optB88-vdW run on Ca2ZnPtN (P4/mmm, #123) finished: average DOS within approximately ±0.2 eV of the Fermi level = 0.436 states/eV per atom
GGA-PBEsol run on NiAs-type CrS (P63/mmc), on the lattice of NbS finished: average distance from each atom to its closest neighbor = 2.500 Å, ⟨d⟩ from the Cr site to its 6 NNs = 2.500 Å
r²SCAN run on V3Au2 (I4/mmm) finished: volume = 14.9 Å³/atom
WC run on CsRbHCl (R3m, #160), (0001)-plane biaxial strain: -0.8% finished: volume = 33.0 Å³/atom
GGA-PBEsol run on ScPOTeSe2 (P1, #1) finished: hole conductivity effective mass (directional harmonic mean) = 0.709 m₀, Hill-averaged shear modulus G_H = 9.36 GPa, isotropic Young's modulus in the Voigt–Reuss–Hill (VRH) scheme = 24.78 GPa, Poisson's ratio (Voigt–Reuss–Hill average) = 0.323, aggregate compressional wave velocity V_P = 2.934 km/s
SCAN run on Na3Pd (I4/mmm, #139) finished: computed electronic band gap = 0.00 eV
GGA-PBEsol run on La2Pd2Ge (Immm, #71) finished: volume = 21.9 Å³/atom
GGA-PBEsol run on Ti2Rh (I4/mmm, #139), (100)-plane biaxial strain: -0.5% finished: volume = 14.8 Å³/atom
MACE-MPA-0 (machine-learned potential) run on HfTaGaC (P-3m1, #164) finished: ΔH_f = -0.65 eV/atom
r²SCAN run on Li2AlGaI8 (C2, #5), uniaxial [001] strain of +1.5% finished: unit-cell parameter a = 9.309 Å, unit cell dimension b = 11.39 Å, cell parameter along the c axis = 9.425 Å, density = 3.743 g/cm³, average distance from each atom to its closest neighbor = 2.602 Å, shortest Li–neighbor distance in the first coordination shell = 2.791 Å
r²SCAN run on NbCr2C2 (R-3m, #166), +1.5% strain along [1-100], no Poisson relaxation finished: average distance from each atom to its closest neighbor = 2.013 Å, shortest Cr–neighbor distance in the first coordination shell = 1.957 Å, d_max from Cr to its first coordination shell = 1.963 Å
r2SCAN+rVV10 run on NbRu3 (R-3m, #166) finished: average DOS within approximately ±0.4 eV of the Fermi level = 1.058 states/eV per atom
DD-RSH-CAM run on YCO (C2/m, #12), keeping the LaCO lattice finished: computed direct gap E_g,dir = 5.596 eV
r²SCAN run on LuCu4In (F-43m), +2.4% biaxial strain in the (001) plane (remark: without LO-TO splitting) finished: maximum zone-center phonon frequency (no LO-TO splitting) = 266 cm⁻¹
r²SCAN run on CsNaK4I6 (C2/m, #12) finished: bulk modulus = 12 GPa
DD-PBE0+SOC run on GeBi2Te4 (R-3m, #166), uniaxial [0001] strain of -0.5% (remark: doubtful: the gap is so narrow that the bands may be crossed or inverted) finished: computed electronic band gap = 0.06 eV; vs expt.: unstrained GeBi2Te4 (R-3m): band gap = 0.23 eV